Calculated properties

ruthenium cyclo[CCHCHCHCHCH] species on Al/Ru-terminated RuAl(110) was studied in rev-vdW-DF2 (remark: an adsorbate's ring lies on the surface, and has nearly left its metal), where its q_Bader(ads) equals -1.00 e, its ΔΦ upon adsorption (1 adsorbate per 1.01 nm²) equals -0.70 eV and its ω_max of the adsorbate (harmonic) equals 3077 cm-1.

Rh(MeCp) adsorbed on Rh(100) was studied in rev-vdW-DF2 (remark: a ligand is bound by another atom than usual; an adsorbate's ring lies on the surface, and has nearly left its metal), where its q_Bader(ads) equals -0.18 e, its ΔΦ upon adsorption (1 adsorbate per 1.16 nm²) equals -1.06 eV and its ω_max of the adsorbate (harmonic) equals 3091 cm-1.

Within r2SCAN+rVV10, HfCp(NMe2)3 adsorbed on GaN(0001), with NH2 on three in four of the top Ga atoms and NH3 on the rest (not dissociated, surface concentration 0.95E14 cm-2) (remark: the slab has an unscreened polarization field) is found to have a total Bader charge summed over the adsorbate atoms, net of nuclear charge of -0.01 e and a ΔE_vac on adsorption of -0.09 eV.

CH2OH* on tmm-precovered Ru(0001) (2.9 tmm/nm²) (1.02 nm² cell, tmm: trimethylenemethane) was studied in rev-vdW-DF2, where its q_Bader(ads) equals -0.33 e, its work function shift upon adsorption equals -0.01 eV and its ω_max of the adsorbate (harmonic) equals 3492 cm-1.

Within rev-vdW-DF2, Br adatom on Si-precovered (14.8 per nm²), Si-terminated Mo3Si(110) (periodic surface cell of 1.35 square nanometres) (remark: the surface itself rearranges; the layer has a lower arrangement that the search missed) is found to have a q_Bader(ads) of -0.64 e, a work function shift upon adsorption of 0.13 eV and an ω_max of the adsorbate (harmonic) of 194 cm-1.

Within rev-vdW-DF2, Al(CH3)3(ads) on (Al,Rh)-terminated RhAl(110) with CH3(ads) already present at 7.9 nm⁻² (periodic surface cell of 1.01 square nanometres) (remark: an adsorbed state may be short-lived) is found to have a q_Bader(ads) of -0.01 e, a work function shift upon adsorption of 0.29 eV and an ω_max of the adsorbate (harmonic) of 2997 cm-1.

Within r2SCAN+rVV10, CH4 adsorbed on bare diamond(100), with symmetric dimers (2×1) (coverage 0.99 per nm², intact) (remark: a lower magnetic state wasn't used) is found to have a total Bader charge summed over the adsorbate atoms, net of nuclear charge of -0.01 e and a ΔE_vac on adsorption of -0.08 eV.

Within r2SCAN+rVV10, HfCp(NMe2)3 adsorbed on bare θ-TaN(0001), ending in Ta (not dissociated, surface concentration 1.12E14 cm-2) (remark: partly dissociated, with a bond stretched by over 18%; the surface is metastable, as it has a lower form) is found to have a total Bader charge summed over the adsorbate atoms, net of nuclear charge of -2.16 e.

the W(CH3)6 adsorbate on a tetragonal WSi2(112) slab with Si termination and a pre-existing Si adlayer of 14.5 atoms/nm² (periodic surface cell of 1.24 square nanometres) was studied in rev-vdW-DF2 (remark: an adsorbed state may be short-lived; the search may have missed a lower arrangement of the layer), where its q_Bader(ads) equals -0.33 e, its work function shift upon adsorption equals 0.15 eV and its ω_max of the adsorbate (harmonic) equals 3039 cm-1.

Within rev-vdW-DF2, the MoBr4 adsorbate on a tetragonal MoSi2(112) slab with Si termination and a pre-existing Si adlayer of 16.9 atoms/nm² (periodic surface cell of 1.24 square nanometres) (remark: the surface itself rearranges; the layer rearranges into a lower form than its reference; an adsorbed state may be short-lived; the layer has a lower arrangement that the search missed) is found to have a q_Bader(ads) of -1.04 e, a work function shift upon adsorption of 0.47 eV and an ω_max of the adsorbate (harmonic) of 254 cm-1.

Within rev-vdW-DF2, AlH(CH3)2 on Al/Ni-terminated NiAl(110) + 3.0 Me-amd/nm² precoverage (1.64 nm² cell, Me-amd: N,N'-dimethylacetamidinate) is found to have a q_Bader(ads) of -0.04 e, a work function shift upon adsorption of 0.17 eV and an ω_max of the adsorbate (harmonic) of 3030 cm-1.

MoCl5 adsorbed on Mo(321) precovered with 7.2 CO per nm² (1.11 nm² cell) was studied in rev-vdW-DF2 (remark: the layer rearranges into a higher form than its reference, and a lower one may exist; it may split as it lands), where its q_Bader(ads) equals -1.50 e, its work function shift upon adsorption equals 0.45 eV and its ω_max of the adsorbate (harmonic) equals 327 cm-1.

Within rev-vdW-DF2, Ti(CH3CH(CH3)O)4 adsorbed on Si-terminated C54-TiSi2(111) precovered with 13.2 H per nm² (periodic surface cell of 1.82 square nanometres) (remark: the surface itself rearranges; the layer has a lower arrangement that the search missed; the search may have missed a lower arrangement of the layer; may include a further rebuilding of the surface) is found to have a q_Bader(ads) of -0.58 e, a work function shift upon adsorption of -0.88 eV and an ω_max of the adsorbate (harmonic) of 3074 cm-1.

GaMe3 adsorbed on fluorinated MgO(111), with 13.1 bridging F per nm² (not dissociated, surface concentration 1.09E14 cm-2) was studied in r2SCAN+rVV10, where its total Bader charge summed over the adsorbate atoms, net of nuclear charge equals 0.02 e and its ΔE_vac on adsorption equals 0.13 eV.

SiH3 adsorbed on Si-terminated IrSi(011) (axes b < a < c) precovered with 10.2 F per nm² (1.57 nm² cell) was studied in rev-vdW-DF2 (remark: the surface itself rearranges; the layer rearranges into a lower form than its reference; an adsorbed state may be short-lived; the layer has a lower arrangement that the search missed; the search may have missed a lower arrangement of the layer; may include a further rebuilding of the surface), where its q_Bader(ads) equals 0.76 e, its work function shift upon adsorption equals -0.14 eV and its ω_max of the adsorbate (harmonic) equals 2195 cm-1.

Within rev-vdW-DF2, Al(N(CH3)2)F bound to the Al termination of Ni2Al3(10-11) is found to have a q_Bader(ads) of -0.64 e, a ΔΦ upon adsorption (1 adsorbate per 1.21 nm²) of 0.24 eV and an ω_max of the adsorbate (harmonic) of 2991 cm-1.